{"formula": "tetragonal Li13AlSi2Te4", "sg": "P-4m2, no. 115", "xc": "r2SCAN+rVV10", "magnetic moment [Bohr magnetons per atom]": 0.00}